{"formula": "Zn₅S₄Se", "sg": "Cm", "xc": "PBEsol", "mean electron effective mass [m_e]": 0.15}
{"formula": "Cd₂Zn₂LaNaP₄", "sg": "Pm", "xc": "PBEsol", "mean electron effective mass [m_e]": 0.26}
{"formula": "ZrSiC₂", "sg": "P6₃mc", "xc": "PBEsol", "mean electron effective mass [m_e]": 0.46}
{"formula": "Al₅In₂AsSb₃P₃", "sg": "Cm", "xc": "PBEsol", "remark": "doubtful", "mean electron effective mass [m_e]": 0.44}
{"formula": "HfGeSi4N8", "sg": "Pm", "xc": "GFN1-xTB (tight binding)", "remark": "doubtful", "mean electron effective mass [m_e]": 7.68}
{"formula": "Sc₂YLaO₆", "sg": "Cm", "xc": "PBEsol", "mean electron effective mass [m_e]": 1.40}
{"formula": "As₄S₃Se₃", "sg": "Cm", "xc": "PBE+D3(BJ)", "mean electron effective mass [m_e]": 0.17}
{"formula": "Al₂In₃AsSb₄", "sg": "Cm", "xc": "LDA", "remark": "doubtful: the gap is so narrow that the bands may be inverted", "mean electron effective mass [m_e]": 0.03}
{"formula": "Y2Sc3InN6", "sg": "Cm", "xc": "PBE", "mean electron effective mass [m_e]": 0.35}
{"formula": "In2GaAsP2", "sg": "Cc", "xc": "PBEsol", "mean electron effective mass [m_e]": 0.04}
{"formula": "In2GaSc2AlN6", "sg": "Cm", "xc": "PBE", "mean electron effective mass [m_e]": 0.21}
{"formula": "HfGeSi₂O₈", "sg": "Pmmm", "xc": "LAK", "mean electron effective mass [m_e]": 0.47}
{"formula": "ZrHfP₂Cl₂", "sg": "Pm", "case": "atomically thin sheet, 1 layer", "xc": "PBE", "remark": "doubtful", "mean electron effective mass [m_e]": 3.99}
{"formula": "ZnSn₅O₆", "sg": "Pm", "case": "atomically thin sheet, 1 layer", "xc": "PBE+D3(BJ)", "mean electron effective mass [m_e]": 1.35}
{"formula": "Li4Ta3NbO12", "sg": "R3", "xc": "PBE", "remark": "doubtful", "mean electron effective mass [m_e]": 1.26}
{"formula": "MgCl2", "sg": "Pmma", "case": "sheet, 1 layer", "xc": "rev-vdW-DF2", "mean electron effective mass [m_e]": 0.40}
{"formula": "AlGa₄PAs₄", "sg": "Imm2", "xc": "r²SCAN+D4", "mean electron effective mass [m_e]": 0.09}
{"formula": "CrAgP₂Se₆", "sg": "C2", "case": "atomically thin sheet, 2 layers", "xc": "rev-vdW-DF2", "mean electron effective mass [m_e]": 0.55}
{"formula": "SiGeCOS", "sg": "Cc", "xc": "PBE", "remark": "doubtful", "mean electron effective mass [m_e]": 0.63}
{"formula": "NiKRbF₆", "sg": "F4̄3m", "xc": "PBE", "mean electron effective mass [m_e]": 2.83}
{"formula": "Rb2ClF", "sg": "P4/mmm", "xc": "LDA", "mean electron effective mass [m_e]": 0.44}
{"formula": "Na4MgTe2Br2", "sg": "I4/mmm", "xc": "r2SCAN", "mean electron effective mass [m_e]": 0.34}
{"formula": "MgPb3I8", "sg": "P2/m", "case": "sheet, 1 layer", "xc": "PBE+D3(BJ)", "mean electron effective mass [m_e]": 0.29}
{"formula": "Al₂GaIn₅P₈", "sg": "Fmm2", "xc": "PBE", "mean electron effective mass [m_e]": 0.10}